Simulation summary

| Formula | System | Method | Remark | EB(Hf 4f7/2) (adsorbate-free surface E_vac = 0, calibrated to one experimental line) [eV] |
|---|---|---|---|---|
| amine-functionalized monoclinic HfO₂(001) bearing 3.8 bridging NH₂ and 3.8 bridging OH groups per square nanometer | surface Hf atom (bonded to 6 O, and to F of the adsorbate; 1.6 Å below the adsorbate-free surface's top heavy atom) beside reacted WF6 (split into F5H2NW (with NH2 from the slab, on Hf and O) and F (on Hf)), coverage 0.95 per nm² | HSE06 ΔSCF on r²SCAN+rVV10 geometries | its lab check passed, but had no case like this; the surface is metastable, as it has a lower form; its calibration, in a metal, may not carry over; other products may be lower; less sure for a transition metal in a compound | 21.24 |